Ta₅Te₄ [I4/m] | HSE12s | density of states within about 0.4 eV of the Fermi level: 0.433 states/eV per atom
IrIn₃ [Cmcm], neutral iridium monovacancy (V_Ir), 24-atom simulation cell | r²SCAN | density of states within about 0.4 eV of the Fermi level: 0.342 states/eV per atom
Zr₂NiAu₃Al₂ [P3m1] | r²SCAN+rVV10 | density of states within about 0.4 eV of the Fermi level: 0.455 states/eV per atom
TaSn₂ [I4/mcm] | GGA-PBEsol | density of states within about 0.4 eV of the Fermi level: 0.566 states/eV per atom